According to DFT (r2SCAN), tetragonal CuSi2BAs4 (space group I-4, no. 82) has an E_f of 0.0 eV atom⁻¹. According to DFT (r2SCAN), rhombohedral Rh4Cu3O8 (space group R-3m, no. 166) has an E_f of -0.8 eV atom⁻¹. According to r2SCAN+rVV10, trigonal Ga2InLi2Si2As (space group P3m1, no. 156) has an E_f of -0.3 eV atom⁻¹. At the DFT (r2SCAN) level, hexagonal W2Sn3O9 (space group P63/m, no. 176) shows an E_f of -1.9 eV atom⁻¹. According to r2SCAN+rVV10, delafossite CuFeO2 (space group R-3m) has an E_f of -1.3 eV atom⁻¹. In the lab, it shows a formation enthalpy of -127.3 kcal/mol (single crystal, 298 K). At the r2SCAN+rVV10 level, cubic Be3ZnTe4 (space group P-43m, no. 215) shows an E_f of -0.5 eV atom⁻¹. At the DFT (r2SCAN) level, tetragonal cerium oxytelluride (Ce2O2Te) (space group I4/mmm, no. 139) shows an E_f of -3.2 eV atom⁻¹. At the r2SCAN+rVV10 level, trigonal HgAsO3 (space group P-31m, no. 162) shows an E_f of -1.1 eV atom⁻¹. According to vdW-DF-cx, monoclinic iridium ditelluride (IrTe2) (space group P2/m, no. 10) has an E_f of -0.2 eV atom⁻¹. At the DFT (r2SCAN) level, Cu4MgNb2Te8 (space group I-42m) shows an E_f of -0.4 eV atom⁻¹. At the DFT (r2SCAN) level, tetragonal MoWZnO6 (space group P42nm, no. 102) shows an E_f of -2.0 eV atom⁻¹. According to hybrid DFT (HSE06), trigonal titania (TiO2) (space group P321, no. 150) has an E_f of -3.1 eV atom⁻¹. Measurements on TiO2 (rutile, P42/mnm) find a formation enthalpy of -942 kJ/mol, or -3.25 eV/atom (298 K). At the DFT (r2SCAN) level, rhombohedral Sn43Cs6H6 (space group R32, no. 155) shows an E_f of -0.1 eV atom⁻¹. According to r2SCAN+rVV10, K4Hf2(O2)F10 (space group Pnnm) has an E_f of -3.4 eV atom⁻¹. According to DFT (r2SCAN), CuBe2GaTe4 (space group I-4) has an E_f of -0.4 eV atom⁻¹. According to r2SCAN+rVV10, triclinic LaTl2SbS4 (space group P1, no. 1) (spin-restricted) has an E_f of -1.0 eV atom⁻¹. According to DFT (r2SCAN), inverse perovskite TlCa3N has an E_f of -0.8 eV atom⁻¹. At the DFT (PBEsol) level, Ti3P-type Ta3Ge shows an E_f of -0.3 eV atom⁻¹. At the DFT (r2SCAN) level, Sc5HfTi2N8 (space group P2/m) shows an E_f of -2.1 eV atom⁻¹. According to hybrid DFT (HSE06), Lu2Sn2O7 (space group Imma) has an E_f of -2.5 eV atom⁻¹. At the vdW-DF-cx level, rhombohedral LaSr2N2 (space group R-3m, no. 166) shows an E_f of -1.0 eV atom⁻¹. At the DFT (r2SCAN) level, Ag2InGaTe2Se2 (space group P1) shows an E_f of -0.4 eV atom⁻¹. According to DFT (r2SCAN), Mo7N8 (space group P2/m) has an E_f of -0.5 eV atom⁻¹. According to r2SCAN+U, gamma-ferrous orthosilicate (space group Fd-3m, no. 227) has an E_f of -2.2 eV atom⁻¹. In the lab, it shows a formation enthalpy of -1471.5 kJ/mol, or -2.1787 eV/atom (γ, spinel, 298 K, evaluated from phase equilibrium and calorimetric data). According to DFT (r2SCAN), LuNiC2 (space group Amm2) has an E_f of -0.4 eV atom⁻¹. According to DFT (r2SCAN), Mg3TeO6 (space group R3) has an E_f of -2.4 eV atom⁻¹. At the DFT (r2SCAN) level, Nb8Mo6O7 (space group P4/mmm) shows an E_f of -1.4 eV atom⁻¹. At the r2SCAN+U level, rhombohedral CoMg3O4 (space group R-3m, no. 166) shows an E_f of -2.6 eV atom⁻¹. According to DFT (PBEsol), Pd2InSb (space group P4/mmm) has an E_f of -0.4 eV atom⁻¹. At the rev-vdW-DF2 level, tetragonal barium dioxide shows an E_f of -2.1 eV atom⁻¹. In the lab, it shows a formation enthalpy of -629.7 kJ/mol, or -2.175 eV/atom (298 K). According to DFT (r2SCAN), HoCoSn (space group Pnma) has an E_f of -0.5 eV atom⁻¹. At the DFT (r2SCAN) level, tetragonal BeHg3S4 (space group I-42m, no. 121) shows an E_f of -0.4 eV atom⁻¹.